## S$_2$Sb$_2$SnTe$_2$, 2D sheet, -0.5% in-plane biaxial strain
optB86b-vdW results
remark: doubtful
electron affinity: 4.13 eV

## fluorite cadmium(II) fluoride, (111)-oriented surface, 19.0 Å thick film
PBE0@PBE results
electron affinity: 4.59 eV
measured: CdF2 (fluorite, Fm-3m): electron affinity = 4 eV (single crystal, photoemission yield)

## PbO, sheet
PBE results
electron affinity: 1.95 eV

## cubic aluminum nitride in F$\bar{4}$3m, no. 216, (110)-oriented surface, 10.9 Å thick film
PBE results
electron affinity: 3.04 eV
measured: AlN (P63mc): electron affinity = 1.9 eV

## HfO2 in P42/nmc, (100) surface, 5.4 Å film
PBE results
electron affinity: 2.21 eV
measured: HfO2 (phase not stated): electron affinity = 2.7 eV

## 3R-silver indium oxide, (11$\bar{2}$0)-oriented surface, 9.9 Å thick film
LAK results
electron affinity: 4.36 eV

## MgCd4Se5 in I-4m2, (100) surface, 8.6 Å film
PBE+D3(BJ) results
electron affinity: 3.94 eV

## orthorhombic BaCl2 in Pnma, (001) surface, 4.7 Å film
PBEsol results
electron affinity: 2.03 eV

## CuPt-ordered AlAs$_2$Ga, (11$\bar{2}$0)-oriented surface, 10.1 Å thick film
HSE06@PBE results
electron affinity: 4.14 eV

## GaInN$_2$, (11$\bar{2}$0) slab, ~8 Å thick, indexed on the ordered crystal's axes, outermost In replaced by Sb
PBE results
electron affinity: 3.58 eV

## Cd$_3$MgS$_2$Te$_2$ in R3m, no. 160, (11$\bar{2}$0)-oriented surface, 8.7 Å thick film
r2SCAN results
electron affinity: 3.85 eV

## AlNbO$_4$ (aluminium niobate) in Pnc2, no. 30, (010)-oriented surface, 6.9 Å thick film
PBEsol results
electron affinity: 4.73 eV